Calculated properties

compound	space group	method	result
MgCu2-type YbFe2	-	r2SCAN	Fe–Fe nearest-neighbor distance 2.60 angstrom; nearest-neighbour bond length d(Yb–Fe) 3.05 angstrom
tetragonal YSc2Ga9	P4/mmm, No. 123	r2SCAN	Ga–Ga nearest-neighbor distance 2.87 angstrom; nearest-neighbour bond length d(Sc–Ga) 2.88 angstrom; nearest-neighbour bond length d(Y–Ga) 2.92 angstrom
monoclinic TlCrGeS3	P2_1/m, No. 11	r2SCAN	mean atomic volume 22.8 Å3/atom
rhombohedral AgPuF6	R-3, No. 148	r2SCAN shifted to the HSE06 gap	computed excess of the optical onset over the energy gap 0.47 eV; direct absorption onset at α = 10 μm⁻¹ 2.19 eV; α_dir(589 nm) 0.13 per μm; η_max of an ideal 0.5 μm thick solar cell (direct transitions only) 15.5 %
CuC2N3	Cmcm	GW (G₀W₀@r2SCAN)	quasiparticle weight at the valence band maximum 0.69; quasiparticle weight at the conduction band minimum 0.80
tetragonal CdSb2	I4_122, No. 98	r2SCAN+SOC	valence-band spin splitting Δv 2 meV; k-linear spin-splitting coefficient of the valence band 0.24 eV Å; spin-splitting energy ΔE (CB) 2 meV; conduction band spin splitting parameter αc 0.30 eV Å
Y2Ni4AsP3	P-4m2	r2SCAN	absorption cross section per unit volume of a small sphere in water from 400 to 700 nm 16 μm²/μm³; absorption cross section per unit volume of a small sphere in water from 700 to 1350 nm 7.2 μm²/μm³
Na2YTiS4	P2/m	r2SCAN	opposite-spin valence band edge below the VBM 1.49 eV; onset of opposite-spin states above the bottom of the conduction band 0.44 eV